PET-OMAD-S (machine-learned potential) run on Al2W3Nb3 in #155 (remark: without LO-TO splitting) finished: highest-frequency Γ mode without LO–TO splitting = 313 1/cm
MACE-MPA-0 (machine-learned potential) run on Al2YLuO6 in #123 (remark: without LO-TO splitting) finished: highest-frequency Γ mode without LO–TO splitting = 807 1/cm